First-principles data

BeCu2GeO4 (I-4) by SevenNet-0 (machine-learned potential) (remark: without LO-TO splitting) → maximum zone-center phonon frequency (no LO-TO splitting) 678 1/cm
C52H46O4 (P-1), at 1 GPa by rVV10 → lowest optical phonon frequency at Γ (imaginary shown as negative) 41.96 1/cm
As1 Ir1 Te1 (Pca2_1, orthorhombic) by WC (remark: doubtful: it includes the strain energy of another functional's geometry) → heat of formation -0.41 eV atom⁻¹
Ti2V2C3 (R3m) by hybrid DFT (HSE06) → D(E) averaged from about 0.2 eV below to about 0.2 eV above EF 0.161 states/eV per atom
NbCo3Ti2 (P4/mmm) by MACE-MPA-0 (machine-learned potential) → elastic tensor component C44 55.87 GPa, Poisson's ratio (Voigt–Reuss–Hill average) 0.380, speed of sound (longitudinal, polycrystalline) 5.648 km s⁻¹, vt (polycrystal) 2.488 km s⁻¹, Debye temperature ΘD from the average sound velocity 350.6 K
Au1 C2 Hg1 Sc4 (P-6m2, hexagonal) by MS-B86bl → D(E) averaged from about 0.2 eV below to about 0.2 eV above EF 0.717 states/eV per atom
Cr1 Cs2 F6 Na1 (Fm-3m, cubic) by r2SCAN+SOC → max. atomic spin moment ms 2.840 μB, maximum absolute local orbital moment 0.025 μB
Te3 Ti1 (P2_1/m, monoclinic) by optB88-vdW → D(E) averaged from about 0.2 eV below to about 0.2 eV above EF 0.353 states/eV per atom